{"formula": "TiAl2Si", "sg": "I4/mmm", "xc": "TM", "mean atomic volume [Å³ per atom]": 14.6}
{"formula": "BaIrRhP2", "sg": "I-4m2", "xc": "r2SCAN", "density of states within about 0.2 eV of the Fermi energy [states/eV per atom]": 0.506, "orientationally averaged unscreened plasma frequency [eV]": 4.269, "in-plane Drude plasma frequency [eV]": 4.413, "c-axis unscreened plasma energy [eV]": 3.965, "ρ0λ averaged over transport directions [10⁻¹⁶ Ω m²]": 15.07, "basal-plane ρλ [10⁻¹⁶ Ω m²]": 14.22}
{"formula": "Co6Zn3Si2Ge", "sg": "Cmmm", "case": "(001) biaxial strain, ε = +2%", "xc": "OFR2", "density of states within about 0.4 eV of the Fermi energy [states/eV per atom]": 0.562, "strain energy Es [meV atom⁻¹]": 2.289, "mean in-plane stress (negative in compression) [GPa]": 2.982}
{"formula": "Ba4CaSe5", "sg": "R-3m", "xc": "optB88-vdW", "mean atomic volume [Å³ per atom]": 34.9}